First-principles data

PET-OMAD-S (machine-learned potential) gives the (001) surface of MgTa2O6 (space group P42/mnm) (9.2 Å film) a surface energy per unit area of 2.12 J m⁻².
In experiments on ZnS (P63mc), a = 3.814, c = 6.258 Å (wurtzite, metastable phase, stable above 1020 C). PBEsol predicts that wurtzite ZnS has a unit cell dimension a of 3.783 Å and a lattice parameter c of 6.211 Å.
PBE predicts that the (110) surface of L10 NiPt (space group P4/mmm) (5.8 Å film) has a work function of 5.27 eV.
HSE06 gives MnSeO3 (space group Pnma, orthorhombic) (remark: not the ground state) a net spin moment of 1.00 μB/atom.
LDA predicts that the (11-20) surface of ScCu2N2I (space group P-6m2) (8.1 Å film) has an electronic DOS in a window of about ±0.2 eV centered on the Fermi energy of 0.716 states/eV per atom.
r2SCAN+rVV10 gives the (11-20) surface of TiWC2 (space group R-3m) (9.1 Å film) an electronic DOS in a window of about ±0.2 eV centered on the Fermi energy of 0.330 states/eV per atom.
PET-OMAD-S (machine-learned potential) predicts that Cd3SSeTe (010) (space group Imm2, orthorhombic) (film 4.4 angstroms in thickness) has a surface energy per unit area of 0.27 J m⁻².
LDA predicts that a neutral Al-on-As antisite defect (Al_As) (next to 3 Al and 1 Ga) in ordered Ga0.25Al0.75P0.25As0.75 (space group R3m, rhombohedral) (32-atom cell, μi = μi(pure element)) (remark: doubtful: it includes the strain energy of another functional's geometry) has a formation energy of 2.88 eV.
MACE-MPA-0 (machine-learned potential) predicts that a neutral O vacancy (V_O) in calcite-type InBO3 (space group R-3c, rhombohedral) (40-atom cell, μi = μi(pure element)) has a formation energy of 5.91 eV.
PBEsol predicts that Si3Ge3N8 (space group Pm) has a mean separation ⟨d⟩ between silicon and its 4 closest neighbors of 1.750 Å and a mean separation ⟨d⟩ between germanium and its 4 closest neighbors of 1.829 Å.
r2SCAN+D3(BJ) gives rocksalt SnAs (space group Fm-3m, cubic) a calculated E_gap of 0.00 eV.
rev-vdW-DF2 predicts that TaSiC2 (11-20) (space group R3m, rhombohedral) (film 6.4 angstroms in thickness) has a calculated E_gap of 0.20 eV.